First-principles data

Within PW91, NiCu3 (#65) is found to have a calculated band gap of 0.00 eV. Experimentally, Cu0.75Ni0.25 (alloy, Fm-3m) has a band gap of 0 eV (metallic, no gap).